Calculated properties

| formula | case | functional | remark | result |
|---|---|---|---|---|
| TiN(111), with a full layer of NH in the places of the next N | N atom (in F2HN, which has no bond to the surface; bonded to H and 2 F; donating an H bond to N) of reacted NF3 (split into F2HN (with H from the slab, with no bond to the surface) and F (on Ti)), coverage 1.08 per nm² | r²SCAN ΔSCF on r²SCAN+rVV10 geometries | its lab check passed, but had no case like this; an idealized termination; other products may be lower; a charge-transfer final state, so the main line may lie higher | core-level N 1s binding energy (from the Fermi level, calibrated to one measured line) 402.53 eV; core-level N 1s binding-energy shift (relative to the substrate's own line) 5.31 eV; final-state (screening) part of the N 1s shift (relative to the substrate's own line) 1.08 eV |
| bare W(110) | N atom (in C6H14N; bonded to 2 C, and to 2 W of the surface) of the adsorbed product of the step SiH3(NiPr2) → SiH3* + NiPr2*, coverage 0.88 per nm² | r²SCAN ΔSCF on r²SCAN+rVV10 geometries | its lab check passed, but had no case like this; the product may have lower forms | core-level N 1s binding energy (from the Fermi level, calibrated to one measured line) 398.31 eV |
| bare cubic TaN(100), distorted | N atom (bonded to H, C and Si, and to Ta of the surface; one of 2 alike) of intact adsorbed SiH2(NHtBu)2, coverage 0.65 per nm² | RPBE ΔSCF on r²SCAN+rVV10 geometries | its lab check passed, but had no case like this; the thin slab distorts; the surface is metastable, as it has a lower form; the slab is probably too thin, so it may be 0.4 eV off; the hole is probably overscreened in this small cell | core-level N 1s binding energy (from the Fermi level, calibrated to one measured line) 399.84 eV; core-level N 1s binding-energy shift (relative to the substrate's own line) 1.39 eV |
| (101)-oriented α-cristobalite SiO₂ with a single-silanol surface concentration of 4.9 × 10¹⁴ cm⁻² | N atom (in C7H14HfN3; bonded to 2 C and Hf; accepting an H bond from O) of the adsorbed product of the step O-Hf(C5H5)(NMe2)2* + N2H4 → O-Hf(C5H5)(NMe2)(NHNH2)* + HNMe2 (earlier: HfCp(NMe2)3 binds at O-H and loses NMe2 as HNMe2), at a coverage of 0.61/nm² | HSE06 ΔSCF on r²SCAN+rVV10 geometries | its lab check passed, but had no case like this; the product may have lower forms | core-level N 1s binding energy (from the vacuum level of the adsorbate-free surface, calibrated to one measured line) 403.60 eV |
| β-Si3N4(0001) with 6.0 NH2 and 6.0 NH per nm² | N atom (in C8H21N3Ta; bonded to 2 C and Ta) of the adsorbed product of the step N-Ta(NtBu)(NEt2)2* + NH3 → N-Ta(NtBu)(NH2)(NEt2)* + HNEt2 (earlier: Ta(NtBu)(NEt2)3 binds at N-H and loses NEt2 as HNEt2), coverage 0.67 per nm² | HSE06 ΔSCF on r²SCAN+rVV10 geometries | its lab check passed, but had no case like this; the product may have lower forms | core-level N 1s binding energy (from the vacuum level of the adsorbate-free surface, calibrated to one measured line) 402.21 eV; core-level N 1s binding-energy shift (relative to the substrate's own line) 1.77 eV |
| OH-terminated amorphous Al₂O₃ (7.2 OH nm⁻²) | N atom (bonded to 2 C and W, and to Al of the surface) of intact adsorbed W(NtBu)2(NMe2)2, at a coverage of 0.45/nm² | r²SCAN ΔSCF on r²SCAN+rVV10 geometries | its lab check passed, but had no case like this; one small patch, and a learned potential made the glass; the surface is metastable, as it has a lower form; at best metastable, as a reacted form is lower | core-level N 1s binding energy (from the vacuum level of the adsorbate-free surface, calibrated to one measured line) 403.55 eV |
| bare MgO(100) surface | N atom (bonded to 2 C and Sn) of intact adsorbed Sn(NMe2)4, at a coverage of 0.71/nm² | PBEsol ΔSCF on r²SCAN+rVV10 geometries | its lab check passed, but had no case like this | core-level N 1s binding energy (from the vacuum level of the adsorbate-free surface, calibrated to one measured line) 402.30 eV |
| OH-terminated amorphous HfO₂ (6.7 OH nm⁻²) | N atom (in C6H18N3Zr; bonded to 2 C and Zr; one of 3 alike) of the adsorbed product of the step O-H* + Zr(NMe2)4 → O-Zr(NMe2)3* + HNMe2, at a coverage of 0.84/nm² | HSE06 ΔSCF on r²SCAN+rVV10 geometries | its lab check passed, but had no case like this; one small patch, and a learned potential made the glass; the product may have lower forms | core-level N 1s binding energy (from the vacuum level of the adsorbate-free surface, calibrated to one measured line) 401.85 eV |